We ran r²SCAN ΔSCF on r²SCAN+rVV10 geometries on a surface F atom (bonded to Hf; 0.9 Å above the adsorbate-free surface's top heavy atom) beside reacted F2 (split into 2 × F (on Hf)) on fluorinated monoclinic HfO₂(001) surface with 7.6 bridging F atoms per nm² (surface concentration Γ = 0.95 nm⁻²) (remark: its lab check passed, but had no case like this; one of several forms of this termination; the surface is metastable, as it has a lower form; other products may be lower) and found that its core-level F 1s binding energy (from the vacuum level of the adsorbate-free surface, calibrated to one measured line) is 690.39 eV.